DFT results

Formula, Symmetry, System, Theory, Remark, Result
"lithium- and scandium-codoped wurtzite ZnO, with 16.7% and 16.7% of cation sites occupied, respectively", -, "zero external stress, random alloy modelled by one Zn₃₂Li₈Sc₈O₄₈ SQS", HSE06, not checked against measurements, √(C_33^D/ρ) 5.67 km/s
InGaZnO4, P2/m, "Zn on Ga's site next to Zn on Ga's site, Ga and Zn ordered in rows, charge 0, spin 1, about C2h symmetry, nucleus: In with 6 O at 2.15 to 2.21 Å, 4.62 Å from the atom with the most spin, mean of 4 alike", PBEsol on HSE06 geometries, a mean over unlike nuclei or directions; not a gapped ground state in this method; the isotropic part lacks core polarization, isotropic part of the ¹¹⁵In hyperfine interaction -9.96 MHz; ¹¹⁵In dipolar hyperfine coupling T (A∥ = A_iso + 2T) 0.22 MHz
aqueous hydrolysis of the Si-N bond of Si(OH)₃-NH₂ (Si3N4 cluster model) assisted by F⁻, -, "plus 3 explicit H2O, etchant conc. 1 M, proceeding associatively", ωB97M-V/C-PCM//B3LYP-D4, this method missed its lab check; the change with temperature is unreliable; a lower path may exist; ωB97M-V's Si-N barriers are far below those from measured etch rates, log10 of the per-bond transition state theory rate in s⁻¹ at 80 °C in 1 M etchant 2.9
bare Mo(110) slab, -, "reaction WF6 → WF5* + F*, slab cell with a surface area of 1.12 nm²", RPBE//r2SCAN+rVV10, r2SCAN+rVV10 missed its lab check on barriers; a higher saddle may lie on the way; a lower path may exist; the adsorbed molecule has a nearly broken bond, barrier height measured from the adsorbed state 0.46 eV